First-principles data

According to r2SCAN meta-GGA, interstitial Si at the perfect 60° dislocation in Si (Fd-3m) (Burgers vector 1/2⟨110⟩, line along ⟨110⟩, glide plane (111), core structure: glide set, with a 5/7 ring and its core atoms paired along the line, one defect per 15.4 Å of line) (remark: this method missed its lab check) has a binding energy to the dislocation (positive if they attract, charge 0) of 2.32 eV.
At the HSE06 hybrid DFT level, interstitial Ru in 4H-SiC (P63mc) (net spin 0 μB at charge +2 and 1 μB at charge +1) shows a mass-weighted displacement ΔQ between the charge states (+2/+1) of 0.99 amu^½ Å and a largest displacement of an atom between the charge states (+2/+1) of 0.09 Å.
According to rev-vdW-DF2, the reaction HF* → F* + H* on Si-terminated NbSi2(10-12) precovered with 16.3 F per nm² (1.53 nm² cell) (remark: this method missed its lab check on clean surfaces' barriers; the surface itself rearranges; the layer has a lower arrangement that the search missed; the barrier may be too high, as the path starts above the reactants' lowest state; the layer rearranges into a higher form than its reference, and a lower one may exist; may include a further rebuilding of the surface) has an activation barrier from the adsorbed reactant of 1.20 eV.
At the r2SCAN meta-GGA level, a Zn atom (bonded to 4 O; 3.58 Å from the defect) at an O vacancy holding one H (charge +1; as H on metal; the missing O was bonded to 1 Ga and 3 Zn; nearest metals Zn at 1.8 Å, Zn at 2.0 Å, Zn at 2.3 Å, Ga at 2.9 Å and Zn at 3.4 Å) in amorphous oxide with a metal composition of In:Ga:Zn = 2:1:3 (remark: such values missed their lab check; a learned potential made the glass) shows a quadrupole coupling C_Q of ⁶⁷Zn of 19.2 MHz and a field-gradient asymmetry η of 0.82.
At the LAK on r2SCAN geometries level, an O atom (bonded to 1 In and 3 Zn; 2.68 Å from the defect) at an O vacancy with one H 2.5 Å away (charge -1; as H on metal; the missing O was bonded to 1 In and 3 Zn; the metals nearest to the vacant site are In at 1.6 Å, Zn at 1.8 Å, Zn at 1.8 Å, Zn at 2.1 Å and In at 3.4 Å) in amorphous In-Zn mixed oxide with a molar In-to-Zn ratio of 1:2 (remark: such values missed their lab check; a learned potential made the glass; it may ionize in a larger cell; metals trap two of the electrons, and in HSE06 such forms are almost never as stable as charge +1) shows a quadrupole coupling C_Q of ¹⁷O of -3.19 MHz.
According to r2SCAN meta-GGA, a defect pair of substitutional Sb and a single vacancy (Sb_Ge–V_Ge) in germanium (at the measured lattice, charge -3, atom: Sb with 6 Ge at 2.66 to 3.28 Å, part of the defect) has a Bader charge of Sb (ground state) of 0.16 e.
At the HSE06 hybrid DFT level, Al on Si's site next to S on O's site in alpha-quartz SiO2 (P3221) (charge +2, spin 1/2, about C1 symmetry, nucleus: O with 2 Si at 1.59 to 1.64 Å, 3.05 Å from the atom with the most spin) shows a principal ¹⁷O hyperfine value (smallest in size) of -5.50 MHz, a principal ¹⁷O hyperfine value (middle in size) of -5.60 MHz, a principal ¹⁷O hyperfine value (largest in size) of -11.5 MHz and a core-polarization part of the isotropic ¹⁷O hyperfine coupling of 1.25 MHz.
At the r2SCAN-D4//ωB97X-D3(BJ) level, the gas-phase reaction MoH2Cp2 + Si(CH3)(OSiH3)3 → MoH2(CH3)Cp + Si(OSiH3)3(cyclo[CHCHCHCHCH]) (second reactant: a molecular model of a methyl; surface modeled: a low-k organosilicate) (remark: not checked against measurements) shows a transition-state enthalpy at 298 K (relative to the separated reactants, singlet path, step 2 of 2) of 283.8 kJ/mol.
At the r2SCAN on r2SCAN+rVV10 geometries level, a surface N atom (bonded to 3 Al, and to C of the adsorbate; 0.1 Å below the adsorbate-free surface's top heavy atom) beside intact adsorbed CoCp(CO)2 on bare AlN (10-10) substrate (adsorbed at an areal density of 1.08/nm²) shows a Bader charge of N (ground state) of -1.96 e and a Bader charge of N (with the core hole, counting its charge) of -1.57 e.
According to PBEsol on HSE06 geometries, a defect pair of W at the Hf position and a H interstitial defect (W_Hf–Hᵢ) in monoclinic hafnium oxide (P2₁/c) (charge +1, spin 1, about C1 symmetry, nucleus: W with 7 O at 2.01 to 2.19 Å, part of the defect and with the most spin) has a net spin on the atom (in its Voronoi cell) of 1.407 electrons.
At the HSE06 on r2SCAN geometries level, an O atom (neighbours Ga at 1.86 Å (which has 4 O), Ga at 1.95 Å (5 O), In at 2.13 Å (4 O); 3.25 Å from the defect) at an O vacancy holding one H (charge 0; as H on metal; the missing O was bonded to 2 In and 2 Ga; nearest metals Ga at 2.0 Å, Ga at 2.0 Å, In at 2.5 Å, In at 2.5 Å and In at 3.5 Å) in amorphous oxide with a metal composition of In:Ga:Zn = 2:3:1 (remark: not checked against measurements; a learned potential made the glass; this form is never the stable one in HSE06) shows an isotropic ¹⁷O hyperfine coupling of -54.1 MHz, a principal ¹⁷O hyperfine value (smallest in size) of -44.7 MHz, a principal ¹⁷O hyperfine value (middle in size) of -45.3 MHz and a principal ¹⁷O hyperfine value (largest in size) of -72.2 MHz.
According to rev-vdW-DF2, an ordered monolayer of the amine C6H7N (R-NH2 → RNH2*, R = phenyl) on unmodified iridium (111) (surface density 5.24 molecules per nm², 2 in each cell) (remark: not checked against measurements; a thicker slab probably binds a little more strongly; not every molecule is bonded to the surface) has a reaction energy per molecule (from the uncoated surface and the gas, negative if favourable) of -1.00 eV and a reaction energy per area (from the uncoated surface and the gas, negative if favourable) of -5.3 eV/nm².
According to DD-PBE0 on HSE06 geometries, K on Ga's site in beta-Ga2O3 (C2/m) (charge -1, spin 1/2, on the Ga site with 6 O at a mean 2.00 Å, about C1 symmetry, nucleus: Ga with 6 O at 1.95 to 2.08 Å, 2.08 Å from the atom with the most spin) (remark: this charge is never the stable one) has a quadrupole coupling eQVzz/h of ⁶⁹Ga of -19.3 MHz and a net spin on the atom (in its Voronoi cell) of -0.005 electrons.
According to LAK on r2SCAN geometries, an O atom (neighbours In at 1.99 Å (which has 4 O), In at 2.08 Å (6 O), In at 2.11 Å (4 O); 3.26 Å from the defect) at an O vacancy with one H 3.2 Å away (charge -1; as H on metal; the missing O was bonded to 4 In; the metals nearest to the vacant site are In at 1.8 Å, In at 1.8 Å, In at 2.4 Å, In at 3.8 Å and In at 3.8 Å) in amorphous In-Ga mixed oxide with a molar In-to-Ga ratio of 3:1 (remark: such values missed their lab check; a learned potential made the glass; metals trap two of the electrons, and in HSE06 such forms are almost never as stable as charge +1) has a quadrupole coupling C_Q of ¹⁷O of 4.36 MHz and a field-gradient asymmetry η of 0.36.
At the r2SCAN meta-GGA level, a defect pair of substitutional Mg and a native C interstitial (Mg_C–Cᵢ) in cubic diamond (carbon) (charge -1, C1 but nearly Cs symmetry, local vibrational mode: the 2nd highest of 2 found about its light atoms, mostly of atoms other than the defect's C) shows an isotope shift of the harmonic wavenumber (¹³C in place of ¹²C at a nearby C) of -30.2 cm-1.
At the RPBE level, a single Co adatom at an A step (with a square microfacet) of Pt(111) shows an energy at the step's foot relative to the terrace of -0.870 eV.
According to r2SCAN-D4/SMD//B3LYP-D4, H₃O⁺-promoted hydrolysis in water of the Ti-O bond in Ti(OSiH₃)₂(OH)-OSiH₃, a cluster model of titanium silicate (with 3 extra water molecules treated explicitly, 1 mol L⁻¹ etchant, via hydrolysis) (remark: this method missed its lab check; the change with temperature is unreliable; the metal has fewer neighbors than in many solids, so may react far more easily than its film; the metal may hold too few waters; ωB97M-V's barriers on metals are below measured ones; forms with a further bridge, which can be much lower, were left out) has a log10 of the Eyring rate per bond in s⁻¹ (80 °C, 1 mol/L of etchant) of 3.1 and a log10 of the Eyring rate per bond in s⁻¹ (160 °C, 1 mol/L of etchant) of 2.8.
According to ωB97M-V//ωB97X-D3(BJ), the gas-phase dissociative ionization e⁻ + Co(CO)(NO)(NMe3) → Co(NO)(NMe3) + CO⁺ + 2 e⁻ (remark: not checked against measurements; spin-contaminated) has a thermochemical threshold energy at 0 K of 15.37 eV.
According to HSE06 hybrid DFT, Hf on Al's site next to interstitial H in alpha-Al2O3 (R-3c) (in its lowest form at each charge) (remark: the supercell may bias an open shell's anisotropy; not checked against measurements) has a slope of the formation energy with tensile biaxial strain in the (001) plane (charge -1, Fermi level at the valence band top) of -588 meV/%, a slope of the formation energy with tensile strain under uniaxial stress along [100] (charge -1, Fermi level at the valence band top, minimum over orientations) of -227 meV/% and a slope of the formation energy with tensile strain under uniaxial stress along [100] (charge -1, Fermi level at the valence band top, maximum over orientations) of -195 meV/%.
According to LAK on r2SCAN geometries, a Ga atom (bonded to 4 O; 3.82 Å from the defect) at an O vacancy (charge 0; the missing O was bonded to 2 Ga and 1 Zn; nearest metals Ga at 1.6 Å, Ga at 1.7 Å, Zn at 2.6 Å, Ga at 3.0 Å and Ga at 3.3 Å) in amorphous Ga-Zn oxide (Ga:Zn = 5:1) (remark: such values missed their lab check; a learned potential made the glass) has a quadrupole coupling C_Q of ⁷¹Ga of 18.7 MHz.
According to PBEsol ΔSCF on r2SCAN+rVV10 geometries, a surface Cu atom (bonded to 9 Cu, and to I of the adsorbate; level with the adsorbate-free surface's top heavy atom; one of 8 alike) beside reacted GaI3 (split into GaI (on Cu) and 2 × I (on Cu)) on Cu(111) (clean surface) (adsorbed at an areal density of 1.14/nm²) (remark: its lab check passed, but had no case like this; other products may be lower) has a core-level Cu 2p3/2 binding energy (from the Fermi level, calibrated to one measured line) of 932.70 eV and a core-level Cu 2p3/2 binding-energy shift (relative to the substrate's own line) of -0.11 eV.
At the r2SCAN on r2SCAN+rVV10 geometries level, one H2 molecule in As₂Se₃ glass (deepest energy well in a single cell, centered 3 Å from the closest atom of the undisturbed matrix, with a closest contact of 3.00 Å between H and Se) (remark: not checked against measurements; a learned potential made the glass) shows a solution energy (from the free gas, negative if bound) of 0.02 eV.
According to PBE0-D3(BJ)//ωB97X-D3(BJ), the gas-phase silylation W((CH3)3CN)2(N(CH3)2)2 + Si2H6 → W((CH3)3CN)2(N(CH3)2)(SiH3) + SiH3N(CH3)2 (remark: not checked against measurements) has a reaction enthalpy at 298 K of -0.6 kJ/mol.
According to HSE06 hybrid DFT, a near-interface Si vacancy in SiO₂/Si(111) (site with 4 bonded Si neighbours, 4.9 Å into Si from interface 1) (remark: one site in one model; a nearby site is lower; a lower state of another sort isn't counted; this method missed its lab check) has a transition level above valence band of Si (0/-1) of 0.81 eV, a transition level below conduction band of Si (0/-1) of 0.32 eV, a transition level above valence band of amorphous SiO2 (0/-1) of 4.31 eV and a transition level below conduction band of amorphous SiO2 (0/-1) of 3.16 eV.
According to r2SCAN meta-GGA, Ag at the Σ5 (001) twist boundary in face-centred cubic Rh (solute swapped for a Rh atom 1.1 Å from the plane of the boundary, one per 0.72 nm² of boundary area) (remark: this method missed its lab check) has a segregation energy from a substitutional site in bulk Rh (negative if bound) of -0.33 eV.
At the r2SCAN molecular dynamics level, one impact of a neutral 50 eV Ar atom on bare (110) face of Mo (θi = 75° from the normal, impact parameters b1 = 1.79 Å and b2 = 1.24 Å (both top-layer Mo), Ts = 0 K, depth = 0 at the topmost host atom, negative above) (remark: one trajectory, not a mean) shows a kinetic energy of the projectile (at 0.8 fs) of 50.03 eV, a kinetic energy of the projectile (at 5 fs) of 50.02 eV, a kinetic energy of the projectile (at 9.2 fs) of 50.01 eV, a kinetic energy of the projectile (at 13.4 fs) of 50.00 eV, a kinetic energy of the projectile (at 17.6 fs) of 49.97 eV and a kinetic energy of the projectile (at 21.7 fs) of 49.97 eV.
According to r2SCAN+rVV10 on r2SCAN geometries, one Mo atom inserted into an a-C:H network containing 36% hydrogen (energetically preferred site of each cell, arithmetic mean over cells) (remark: not checked against measurements; the glass is a bond-switching model; an electronic state is unsure; inside a band) has a transition level above valence band (+1/0) of -0.20 eV.
According to LDA on r2SCAN+rVV10 geometries, zb-ZnO (F-43m) (110) free-standing film of 10 cation layers (indexed with a = 4.5 Å, b = 4.5 Å, c = 4.5 Å, (2×2) slab, each surface with 6 adsorbed H₂O per 58 Å²) (remark: the same calculation in r2SCAN+rVV10 missed its lab check) has a surface energy (mean of both faces, relative to the crystal and free H2O at 0 K) of -1.10 J/m² and an energy change from the bare film (per H2O taken up, negative if favorable) of -1.395 eV.
According to HISS, N at the O position (N_O) in anatase titanium dioxide (I4₁/amd) (total spin moment of 2 μB in the +3 charge state and 1 μB in the +2 charge state, with a metastable structure in the +3 charge state) (remark: one charge is never the lowest (negative U); a lower electronic state was found; one vibration describes it poorly; such values missed their lab check) has a Huang Rhys factor (charge +3, from the geometry of charge +2) of 61, an effective phonon energy (charge +3, along the +3/+2 configuration coordinate) of 27 meV, a Huang Rhys factor (charge +2, from the geometry of charge +3) of 54, an effective phonon energy (charge +2, along the +3/+2 configuration coordinate) of 30 meV and an emission width at 0 K (electron capture at charge +3) of 0.49 eV.
According to optB88-vdW//rev-vdW-DF2, the dissociation of adsorbed SiH₃CH₃ into adsorbed CH₃ and SiH₃ on Si-terminated Mo₃Si(110) with 8.9 preadsorbed Cl atoms per nm² (surface cell area 1.35 nm²) (remark: the same calculation in rev-vdW-DF2 missed its lab check on clean surfaces' barriers; the layer rearranges into a higher form than its reference, and a lower one may exist) has an activation barrier from the adsorbed reactant of 3.03 eV, a reverse activation barrier from the separately adsorbed products of 1.23 eV and an energy of the transition state relative to the gas-phase reactant of 2.78 eV.
According to rev-vdW-DF2, the reaction Ru(acac)2(CO)2* → Ru(acac)2(CO)* + CO* on Ru(0001) precovered with 3.8 NH per nm² (1.59 nm² cell, acac: acetylacetonate) has a Ru-C distance in the transition state (breaking bond) of 2.69 Å, a magnitude of the transition state's imaginary frequency (rigid slab) of 68 cm-1, a net Bader charge on the adsorbate in the transition state of -1.22 e and a zero-point correction to the forward barrier of 0.01 eV.
At the HISS level, an interstitial N2 molecule in amorphous In-Ga-Zn oxide (In:Ga:Zn = 3:1:2) (remark: a learned potential made the glass; not checked against measurements; a lower hop is often missed; one hop doesn't show how mobile it is) shows a standard deviation over sites beside voids of the lowest single-hop barrier (charge 0, N2 moves to another place) of 0.82 eV.